Relaxed structures from a DFT study of a neutral N atom on Ge's site in Cl-covered Ge(001)-2×1

They can include metastable forms and reference structures, such as a clean host or a free molecule. Learned potentials proposed many of the starting structures, and made any amorphous part.

A slab (Cl8Ge111H16N, net moment 1 μB), relaxed in r2SCAN+rVV10 with the first 32 atoms held:
136
Lattice="11.3144 0 0 0 11.3144 0 0 0 35" pbc="T T F"
H 3.415 0.586 6
H 9.072 0.586 6
H 5.071 2.242 6
H 10.728 2.242 6
H 0.586 3.415 6
H 6.244 3.415 6
H 2.242 5.071 6
H 7.899 5.071 6
H 3.415 6.244 6
H 9.072 6.244 6
H 5.071 7.899 6
H 10.728 7.899 6
H 0.586 9.072 6
H 6.244 9.072 6
H 2.242 10.728 6
H 7.899 10.728 6
Ge 4.243 1.414 7
Ge 9.9 1.414 7
Ge 1.414 4.243 7
Ge 7.072 4.243 7
Ge 4.243 7.072 7
Ge 9.9 7.072 7
Ge 1.414 9.9 7
Ge 7.072 9.9 7
Ge 0 0 8.414
Ge 5.657 0 8.414
Ge 2.829 2.829 8.414
Ge 8.486 2.829 8.414
Ge 0 5.657 8.414
Ge 5.657 5.657 8.414
Ge 2.829 8.486 8.414
Ge 8.486 8.486 8.414
Ge 1.416 1.415 9.816
Ge 7.073 1.413 9.825
Ge 4.239 4.246 9.832
Ge 9.901 4.242 9.816
Ge 1.414 7.072 9.823
Ge 7.071 7.069 9.816
Ge 4.244 9.899 9.816
Ge 9.9 9.9 9.826
Ge 2.833 0.001 11.221
Ge 8.487 -0.001 11.243
Ge 0.002 2.829 11.222
Ge 5.659 2.827 11.239
Ge 8.484 5.653 11.221
Ge 0.001 8.484 11.238
Ge 5.657 8.484 11.222
Ge 2.821 5.665 11.25
Ge 4.242 1.405 12.644
Ge 9.913 1.42 12.644
Ge 7.081 4.244 12.644
Ge 9.891 7.062 12.637
Ge 1.424 9.909 12.637
Ge 7.066 9.887 12.644
Ge 1.397 4.239 12.652
Ge 4.247 7.089 12.652
Ge 2.824 2.823 14.048
Ge 5.663 5.662 14.048
Ge 0.017 0.006 14.053
Ge 8.503 2.832 14.059
Ge 11.28 5.647 14.067
Ge 2.839 8.52 14.067
Ge 8.48 8.469 14.053
Ge 5.653 11.298 14.059
Ge 7.093 1.393 15.438
Ge 4.248 4.238 15.437
Ge 1.408 7.078 15.419
Ge 9.909 9.891 15.433
Ge 1.423 1.42 15.486
Ge 9.873 4.243 15.528
Ge 7.066 7.063 15.486
Ge 4.243 9.928 15.528
Ge 5.675 2.81 16.821
Ge 2.82 5.666 16.81
Ge 0.004 8.482 16.836
Ge 8.507 11.293 16.849
Ge 0.013 2.822 16.913
Ge 5.663 8.473 16.913
Ge 2.841 0.065 16.961
Ge 8.421 5.645 16.961
Ge 9.896 1.381 18.287
Ge 1.46 4.278 18.272
Ge 4.208 7.026 18.272
Ge 9.913 7.084 18.268
Ge 1.402 9.887 18.268
Ge 7.105 9.904 18.287
Ge 4.311 1.521 18.361
Ge 6.965 4.175 18.361
Ge 0.038 -0.001 19.693
Ge 5.721 0.026 19.705
Ge 8.46 2.764 19.705
Ge 0.029 5.677 19.658
Ge 8.487 8.447 19.693
Ge 2.809 8.457 19.658
Ge 3.017 3.121 19.787
Ge 5.364 5.468 19.787
N 4.014 4.472 20.811
Ge 1.558 1.472 21.001
Ge 9.938 4.2 20.992
Ge 7.014 6.928 21.001
Ge 4.285 9.862 20.992
Ge 1.476 7.01 21.126
Ge 7.113 1.373 21.226
Ge 9.944 9.856 21.169
Ge 3.057 5.429 22.234
Ge 0.036 2.76 22.358
Ge 8.512 5.583 22.381
Ge 5.726 8.45 22.358
Ge 2.903 11.288 22.381
Ge 0.062 8.424 22.591
Ge 5.738 2.747 22.74
Ge 8.544 11.256 22.662
Ge 1.556 4.067 23.758
Ge 4.419 6.93 23.758
Ge 10.062 1.395 23.941
Ge 9.912 6.94 23.88
Ge 7.091 9.738 23.941
Ge 1.546 9.888 23.88
Ge 4.29 1.211 23.994
Ge 7.275 4.196 23.994
Ge 11.032 5.108 25.056
Ge 3.377 8.768 25.056
Ge 0.627 0.434 25.177
Ge 2.401 2.218 25.154
Ge 9.236 3.318 25.196
Ge 6.268 6.085 25.154
Ge 8.052 7.859 25.177
Ge 5.168 10.564 25.196
Cl 0.228 5.674 27.067
Cl 2.811 8.257 27.067
Cl 2.84 2.843 27.164
Cl 5.643 5.645 27.164
Cl 8.563 8.392 27.196
Cl 0.094 11.237 27.196
Cl 8.783 2.898 27.256
Cl 5.588 11.017 27.257

A slab (Cl8Ge111H16N, net moment 1 μB), relaxed in r2SCAN+rVV10 with the first 32 atoms held:
136
Lattice="11.3144 0 0 0 11.3144 0 0 0 35" pbc="T T F"
H 3.415 0.586 6
H 9.072 0.586 6
H 5.071 2.242 6
H 10.728 2.242 6
H 0.586 3.415 6
H 6.244 3.415 6
H 2.242 5.071 6
H 7.899 5.071 6
H 3.415 6.244 6
H 9.072 6.244 6
H 5.071 7.899 6
H 10.728 7.899 6
H 0.586 9.072 6
H 6.244 9.072 6
H 2.242 10.728 6
H 7.899 10.728 6
Ge 4.243 1.414 7
Ge 9.9 1.414 7
Ge 1.414 4.243 7
Ge 7.072 4.243 7
Ge 4.243 7.072 7
Ge 9.9 7.072 7
Ge 1.414 9.9 7
Ge 7.072 9.9 7
Ge 0 0 8.414
Ge 5.657 0 8.414
Ge 2.829 2.829 8.414
Ge 8.486 2.829 8.414
Ge 0 5.657 8.414
Ge 5.657 5.657 8.414
Ge 2.829 8.486 8.414
Ge 8.486 8.486 8.414
Ge 1.414 1.414 9.821
Ge 7.071 1.414 9.821
Ge 4.243 4.243 9.822
Ge 9.901 4.242 9.818
Ge 1.414 7.072 9.821
Ge 7.071 7.072 9.826
Ge 4.242 9.901 9.818
Ge 9.9 9.9 9.822
Ge 2.83 -0.001 11.229
Ge 8.485 0 11.233
Ge -0.001 2.83 11.229
Ge 5.658 2.829 11.233
Ge 2.829 5.658 11.233
Ge 8.491 5.652 11.233
Ge 0 8.485 11.233
Ge 5.652 8.491 11.233
Ge 4.243 1.413 12.642
Ge 9.9 1.416 12.642
Ge 1.413 4.243 12.642
Ge 7.078 4.237 12.647
Ge 4.237 7.078 12.647
Ge 9.906 7.065 12.647
Ge 1.416 9.9 12.642
Ge 7.065 9.906 12.647
Ge 0.002 0.002 14.049
Ge 2.826 2.826 14.049
Ge 5.665 5.665 14.045
Ge 8.478 8.478 14.045
Ge 5.655 0.012 14.067
Ge 8.488 2.817 14.067
Ge 0.012 5.655 14.067
Ge 2.817 8.488 14.067
Ge 4.249 4.249 15.441
Ge 9.894 9.894 15.441
Ge 1.414 1.414 15.469
Ge 7.071 1.414 15.5
Ge 9.904 4.239 15.47
Ge 1.414 7.072 15.5
Ge 7.072 7.072 15.475
Ge 4.238 9.905 15.47
Ge 2.826 0.003 16.886
Ge 0.002 2.826 16.886
Ge 5.658 2.878 16.883
Ge 2.878 5.658 16.883
Ge 8.491 5.652 16.884
Ge 5.652 8.491 16.884
Ge 11.265 8.486 16.883
Ge 8.485 11.265 16.883
Ge 4.261 1.442 18.267
Ge 9.882 1.387 18.267
Ge 1.442 4.261 18.267
Ge 7.065 4.291 18.334
Ge 4.291 7.065 18.334
Ge 9.852 7.078 18.334
Ge 1.387 9.883 18.267
Ge 7.078 9.852 18.334
Ge 5.682 0.033 19.667
Ge 8.46 2.796 19.666
Ge 2.879 2.879 19.67
Ge 0.033 5.683 19.666
Ge 2.796 8.461 19.667
Ge 11.264 11.264 19.67
Ge 5.811 5.811 19.852
Ge 8.332 8.332 19.852
Ge 1.414 1.415 20.985
Ge 9.848 4.295 20.971
N 7.072 7.071 20.97
Ge 4.294 9.849 20.972
Ge 4.292 4.293 21.149
Ge 9.85 9.851 21.149
Ge 7.071 1.415 21.16
Ge 1.414 7.072 21.16
Ge 8.297 5.846 22.13
Ge 5.844 8.299 22.131
Ge 11.288 2.855 22.357
Ge 2.853 11.29 22.357
Ge 5.642 2.833 22.587
Ge 2.833 5.643 22.587
Ge 11.31 8.501 22.587
Ge 8.5 11.31 22.587
Ge 7.111 4.395 23.77
Ge 9.748 7.032 23.77
Ge 4.393 7.112 23.771
Ge 7.031 9.749 23.77
Ge 4.181 1.356 23.899
Ge 9.961 1.474 23.899
Ge 1.355 4.182 23.899
Ge 1.473 9.962 23.899
Ge 8.977 3.401 25.027
Ge 10.742 5.166 25.027
Ge 3.4 8.978 25.028
Ge 5.165 10.743 25.028
Ge 6.182 6.183 25.147
Ge 7.96 7.961 25.146
Ge 0.523 0.525 25.161
Ge 2.304 2.305 25.161
Cl 8.323 2.974 27.036
Cl 11.168 5.82 27.036
Cl 2.971 8.327 27.037
Cl 5.817 11.171 27.037
Cl 5.61 5.611 27.134
Cl 8.532 8.534 27.133
Cl 0.009 0.01 27.185
Cl 2.818 2.82 27.185

A slab (Cl8Ge111H16N, net moment 1 μB), relaxed in r2SCAN+rVV10 with the first 32 atoms held:
136
Lattice="11.3144 0 0 0 11.3144 0 0 0 35" pbc="T T F"
H 3.415 0.586 6
H 9.072 0.586 6
H 5.071 2.242 6
H 10.728 2.242 6
H 0.586 3.415 6
H 6.244 3.415 6
H 2.242 5.071 6
H 7.899 5.071 6
H 3.415 6.244 6
H 9.072 6.244 6
H 5.071 7.899 6
H 10.728 7.899 6
H 0.586 9.072 6
H 6.244 9.072 6
H 2.242 10.728 6
H 7.899 10.728 6
Ge 4.243 1.414 7
Ge 9.9 1.414 7
Ge 1.414 4.243 7
Ge 7.072 4.243 7
Ge 4.243 7.072 7
Ge 9.9 7.072 7
Ge 1.414 9.9 7
Ge 7.072 9.9 7
Ge 0 0 8.414
Ge 5.657 0 8.414
Ge 2.829 2.829 8.414
Ge 8.486 2.829 8.414
Ge 0 5.657 8.414
Ge 5.657 5.657 8.414
Ge 2.829 8.486 8.414
Ge 8.486 8.486 8.414
Ge 1.415 1.416 9.817
Ge 7.073 1.409 9.826
Ge 4.237 4.245 9.826
Ge 9.908 4.24 9.821
Ge 1.413 7.069 9.823
Ge 7.068 7.079 9.821
Ge 4.245 9.901 9.817
Ge 9.898 9.899 9.822
Ge 2.831 0.003 11.221
Ge 0.015 2.83 11.238
Ge 5.658 2.829 11.229
Ge 2.815 5.654 11.245
Ge 8.483 5.654 11.215
Ge 5.659 8.502 11.238
Ge 11.31 8.482 11.231
Ge 8.483 11.301 11.245
Ge 4.242 1.414 12.637
Ge 9.907 1.415 12.631
Ge 7.076 4.247 12.633
Ge 4.243 7.078 12.631
Ge 9.888 7.06 12.632
Ge 1.418 9.904 12.626
Ge 1.415 4.236 12.687
Ge 7.065 9.901 12.687
Ge 0.009 0.002 14.036
Ge 8.495 2.832 14.036
Ge 5.66 5.666 14.036
Ge 2.83 8.495 14.036
Ge 5.649 0.042 14.088
Ge 2.87 2.82 14.088
Ge 11.264 5.647 14.076
Ge 8.476 8.435 14.075
Ge 1.403 7.07 15.417
Ge 9.899 9.889 15.417
Ge 1.42 1.41 15.465
Ge 7.081 1.485 15.494
Ge 9.836 4.231 15.522
Ge 4.314 4.252 15.493
Ge 7.061 7.008 15.522
Ge 4.239 9.905 15.465
Ge 2.82 5.655 16.806
Ge 11.281 8.452 16.813
Ge 8.485 11.306 16.806
Ge 2.85 0.021 16.877
Ge 11.31 2.822 16.87
Ge 5.652 8.481 16.87
Ge 5.832 3.004 17.018
Ge 8.306 5.478 17.046
Ge 9.813 1.442 18.231
N 7.037 4.207 18.242
Ge 1.432 4.26 18.246
Ge 4.272 6.983 18.23
Ge 9.863 7.033 18.25
Ge 1.383 9.867 18.235
Ge 7.09 9.917 18.247
Ge 4.315 1.485 18.257
Ge 5.802 5.432 19.449
Ge 8.263 2.972 19.451
Ge 2.814 8.417 19.63
Ge 11.247 11.298 19.631
Ge 5.676 0.021 19.652
Ge 2.85 2.846 19.652
Ge 0.023 5.685 19.65
Ge 8.516 8.508 19.65
Ge 1.394 1.397 20.949
Ge 9.819 4.247 20.882
Ge 7.078 6.988 20.881
Ge 4.227 9.878 20.948
Ge 7.052 1.479 21.07
Ge 4.31 4.221 21.069
Ge 1.417 7.067 21.133
Ge 9.898 9.901 21.134
Ge 11.237 2.803 22.268
Ge 8.48 5.649 22.333
Ge 5.633 8.406 22.267
Ge 2.81 11.295 22.326
Ge 8.471 0.032 22.523
Ge 2.863 5.64 22.522
Ge 5.652 2.821 22.586
Ge 11.312 8.482 22.577
Ge 1.327 4.16 23.782
Ge 6.991 9.811 23.781
Ge 4.165 1.335 23.864
Ge 9.94 1.47 23.874
Ge 7.135 4.304 23.89
Ge 9.834 7.003 23.867
Ge 4.301 7.109 23.873
Ge 1.468 9.952 23.886
Ge 0.509 0.52 25.118
Ge 2.279 2.306 25.079
Ge 9.019 3.356 25.134
Ge 10.811 5.132 25.096
Ge 6.187 6.188 25.133
Ge 7.962 7.98 25.096
Ge 3.351 8.993 25.117
Ge 5.136 10.763 25.078
Cl 11.31 0.028 27.147
Cl 2.799 2.897 27.082
Cl 0.056 5.664 27.104
Cl 2.858 8.479 27.146
Cl 8.495 8.542 27.102
Cl 5.729 11.284 27.079
Cl 8.523 2.855 27.165
Cl 5.686 5.693 27.164

A slab (Cl8Ge111H16N, net moment 1 μB), relaxed in r2SCAN+rVV10 with the first 32 atoms held:
136
Lattice="11.3144 0 0 0 11.3144 0 0 0 35" pbc="T T F"
H 3.415 0.586 6
H 9.072 0.586 6
H 5.071 2.242 6
H 10.728 2.242 6
H 0.586 3.415 6
H 6.244 3.415 6
H 2.242 5.071 6
H 7.899 5.071 6
H 3.415 6.244 6
H 9.072 6.244 6
H 5.071 7.899 6
H 10.728 7.899 6
H 0.586 9.072 6
H 6.244 9.072 6
H 2.242 10.728 6
H 7.899 10.728 6
Ge 4.243 1.414 7
Ge 9.9 1.414 7
Ge 1.414 4.243 7
Ge 7.072 4.243 7
Ge 4.243 7.072 7
Ge 9.9 7.072 7
Ge 1.414 9.9 7
Ge 7.072 9.9 7
Ge 0 0 8.414
Ge 5.657 0 8.414
Ge 2.829 2.829 8.414
Ge 8.486 2.829 8.414
Ge 0 5.657 8.414
Ge 5.657 5.657 8.414
Ge 2.829 8.486 8.414
Ge 8.486 8.486 8.414
Ge 1.413 1.413 9.807
Ge 7.064 1.447 9.837
Ge 4.242 4.242 9.813
Ge 9.866 4.252 9.833
Ge 1.447 7.064 9.837
Ge 7.073 7.073 9.807
Ge 4.252 9.866 9.833
Ge 9.902 9.902 9.813
Ge 8.482 0.009 11.211
Ge 11.307 2.833 11.198
Ge 0.009 8.482 11.211
Ge 2.833 11.307 11.198
Ge 5.649 2.886 11.271
Ge 2.886 5.649 11.271
Ge 8.424 5.666 11.263
Ge 5.666 8.424 11.263
Ge 4.237 1.408 12.603
Ge 9.876 1.451 12.605
Ge 1.408 4.237 12.603
Ge 9.898 7.07 12.604
Ge 1.451 9.876 12.605
Ge 7.07 9.898 12.604
Ge 6.899 4.419 12.786
Ge 4.419 6.899 12.786
Ge 0.01 0.01 13.995
Ge 2.884 2.884 13.994
Ge 8.438 2.893 14.015
N 5.656 5.656 13.989
Ge 11.309 5.652 14.008
Ge 2.893 8.438 14.015
Ge 8.425 8.425 13.995
Ge 5.651 11.309 14.008
Ge 4.43 4.43 15.188
Ge 6.892 6.892 15.232
Ge 1.444 1.444 15.415
Ge 7.079 1.415 15.388
Ge 9.902 4.24 15.431
Ge 1.415 7.079 15.388
Ge 4.24 9.902 15.431
Ge 9.878 9.878 15.372
Ge 5.674 2.905 16.705
Ge 2.905 5.674 16.705
Ge 2.827 0.012 16.833
Ge 0.011 2.827 16.834
Ge 8.418 5.649 16.768
Ge 5.649 8.418 16.768
Ge 11.309 8.495 16.773
Ge 8.495 11.309 16.773
Ge 9.886 1.389 18.213
Ge 4.268 1.49 18.156
Ge 7.054 4.221 18.215
Ge 1.49 4.268 18.156
Ge 4.221 7.054 18.215
Ge 9.879 7.098 18.159
Ge 1.389 9.886 18.213
Ge 7.098 9.879 18.159
Ge 5.693 0.037 19.549
Ge 0.037 5.693 19.549
Ge 8.463 2.798 19.618
Ge 2.87 2.87 19.61
Ge 5.63 5.63 19.62
Ge 2.798 8.463 19.618
Ge 8.515 8.516 19.61
Ge 11.288 11.288 19.628
Ge 1.425 1.425 20.932
Ge 9.925 4.251 20.908
Ge 7.076 7.076 20.935
Ge 4.25 9.925 20.908
Ge 7.071 1.4 21.092
Ge 4.247 4.247 21.117
Ge 1.4 7.071 21.092
Ge 9.899 9.899 21.115
Ge 2.842 0.01 22.307
Ge 0.01 2.842 22.307
Ge 8.508 5.662 22.296
Ge 5.662 8.508 22.296
Ge 2.821 5.664 22.55
Ge 8.485 0.003 22.558
Ge 5.664 2.821 22.55
Ge 0.003 8.485 22.558
Ge 9.969 1.488 23.849
Ge 7.152 4.306 23.838
Ge 4.306 7.152 23.838
Ge 1.488 9.969 23.849
Ge 4.185 1.353 23.867
Ge 1.353 4.185 23.867
Ge 9.841 7.008 23.864
Ge 7.007 9.841 23.864
Ge 0.526 0.526 25.101
Ge 2.308 2.308 25.115
Ge 9.013 3.355 25.11
Ge 10.793 5.136 25.121
Ge 6.179 6.179 25.082
Ge 7.96 7.96 25.107
Ge 3.355 9.013 25.11
Ge 5.136 10.793 25.121
Cl 2.821 2.821 27.138
Cl 8.477 2.822 27.124
Cl 5.639 5.639 27.093
Cl 11.312 5.657 27.142
Cl 2.822 8.477 27.124
Cl 8.469 8.469 27.133
Cl 5.656 11.312 27.141
Cl 11.308 11.308 27.116

A slab (Cl7Ge111H16N), relaxed in r2SCAN+rVV10 with the first 32 atoms held:
135
Lattice="11.3144 0 0 0 11.3144 0 0 0 35" pbc="T T F"
H 3.415 0.586 6
H 9.072 0.586 6
H 5.071 2.242 6
H 10.728 2.242 6
H 0.586 3.415 6
H 6.244 3.415 6
H 2.242 5.071 6
H 7.899 5.071 6
H 3.415 6.244 6
H 9.072 6.244 6
H 5.071 7.899 6
H 10.728 7.899 6
H 0.586 9.072 6
H 6.244 9.072 6
H 2.242 10.728 6
H 7.899 10.728 6
Ge 4.243 1.414 7
Ge 9.9 1.414 7
Ge 1.414 4.243 7
Ge 7.072 4.243 7
Ge 4.243 7.072 7
Ge 9.9 7.072 7
Ge 1.414 9.9 7
Ge 7.072 9.9 7
Ge 0 0 8.414
Ge 5.657 0 8.414
Ge 2.829 2.829 8.414
Ge 8.486 2.829 8.414
Ge 0 5.657 8.414
Ge 5.657 5.657 8.414
Ge 2.829 8.486 8.414
Ge 8.486 8.486 8.414
Ge 1.414 1.414 9.818
Ge 7.071 1.415 9.826
Ge 4.243 4.243 9.824
Ge 9.901 4.242 9.817
Ge 1.415 7.071 9.826
Ge 7.072 7.072 9.817
Ge 4.242 9.901 9.817
Ge 9.9 9.9 9.825
Ge 2.828 0 11.225
Ge 8.486 -0.001 11.24
Ge 0 2.828 11.226
Ge 5.657 2.831 11.24
Ge 2.831 5.657 11.24
Ge 8.486 5.657 11.223
Ge -0.001 8.486 11.24
Ge 5.657 8.486 11.223
Ge 4.236 1.409 12.644
Ge 9.906 1.42 12.646
Ge 1.409 4.236 12.644
Ge 7.078 4.253 12.644
Ge 4.253 7.078 12.644
Ge 9.893 7.064 12.644
Ge 1.42 9.906 12.645
Ge 7.064 9.893 12.644
Ge 0.008 0.008 14.06
Ge 2.821 2.821 14.059
Ge 8.491 2.838 14.054
Ge 11.306 5.649 14.055
Ge 5.672 5.672 14.061
Ge 2.838 8.491 14.054
Ge 8.473 8.473 14.057
Ge 5.649 11.306 14.055
Ge 7.069 1.417 15.443
Ge 4.248 4.248 15.439
Ge 1.417 7.069 15.443
Ge 9.895 9.895 15.44
Ge 1.414 1.414 15.499
Ge 9.899 4.243 15.491
Ge 7.076 7.076 15.514
Ge 4.243 9.899 15.49
Ge 8.483 -0.001 16.839
Ge 5.656 2.834 16.845
Ge 2.834 5.656 16.844
Ge -0.001 8.483 16.839
Ge 11.308 2.83 16.916
Ge 8.497 5.652 16.93
Ge 5.652 8.498 16.93
Ge 2.83 11.308 16.916
Ge 4.264 1.445 18.288
Ge 9.873 1.377 18.291
Ge 7.049 4.209 18.3
Ge 1.445 4.264 18.288
Ge 4.209 7.05 18.3
Ge 9.952 7.093 18.305
Ge 1.377 9.873 18.291
Ge 7.093 9.952 18.305
Ge 5.692 0.08 19.727
Ge 2.838 2.838 19.705
Ge 8.451 2.769 19.711
Ge 5.623 5.623 19.698
Ge 0.08 5.693 19.727
Ge 2.769 8.451 19.711
Ge 8.532 8.532 19.683
Ge 11.283 11.283 19.714
Ge 9.942 4.202 20.978
Ge 7.086 7.086 20.977
Ge 4.202 9.942 20.978
Ge 1.401 1.401 21.061
Ge 4.224 4.224 21.182
Ge 9.903 9.903 21.218
Ge 7.073 1.442 21.289
Ge 1.442 7.073 21.289
Ge 8.524 5.632 22.289
Ge 5.632 8.524 22.289
Ge 11.297 2.82 22.437
Ge 2.82 11.297 22.437
Ge 5.622 2.901 22.713
Ge 2.901 5.622 22.714
Ge 11.281 8.486 22.705
Ge 8.486 11.281 22.704
Ge 7.01 4.618 23.914
Ge 9.766 6.947 23.93
Ge 4.618 7.01 23.913
Ge 6.947 9.767 23.93
Ge 4.167 1.345 23.989
Ge 9.896 1.528 24.012
Ge 1.345 4.167 23.989
Ge 1.528 9.896 24.012
N 6.264 6.264 24.546
Ge 7.598 7.598 24.951
Ge 0.502 0.502 25.241
Ge 2.284 2.284 25.242
Ge 8.862 3.479 25.24
Ge 10.763 5.133 25.216
Ge 3.48 8.862 25.24
Ge 5.134 10.764 25.216
Cl 7.656 7.657 27.101
Cl 2.844 2.843 27.246
Cl 11.293 5.748 27.21
Cl 5.749 11.293 27.21
Cl 8.398 2.951 27.275
Cl 2.951 8.398 27.275
Cl 11.281 11.282 27.257
